formula	system	functional	remark	shift of the top interface's electron barrier from the stoichiometric interface's [eV]
orthorhombic (Pca2_1) ZrO2(001) ferroelectric capacitor with Ti-terminated TiN(111) electrodes at zero bias	8 cation planes thick, rock-salt TiN strained to fit the film, abrupt single-domain model, polarization counted from cubic fluorite, with 1 O removed for each outermost cation at its top interface, polarized toward the top interface	r2SCAN+rVV10	not checked against measurements; a band edge is near the Fermi level in r2SCAN+rVV10, so carriers may spill into the film; electrons in the film probably pin an interface's barrier; the film became distorted at an interface; a band edge is near the Fermi level in r2SCAN+rVV10, so carriers may spill into the film in the reference capacitor; electrons in the film probably pin an interface's barrier in the reference capacitor	-0.11